Simulation summary

rhombohedral sodium indate in R-3m, no. 166 was studied in PBE, where its atomic volume equals 13 A^3/atom.